First-principles data

monoclinic hafnium oxide, lanthanum–sulfur defect pair (LaHf–SO), net charge 0, electron spin 1/2, host O site with 3 bonds to Hf averaging 2.08 Å, symmetry close to C1 by DD-PBE0 on HSE06 geometries (remark: this charge is never the stable one) -> total spin population on the Hf atoms 0.00 electrons, total spin population on the La atoms 0.03 electrons, total spin population on the O atoms 0.43 electrons, total spin population on the S atoms 0.55 electrons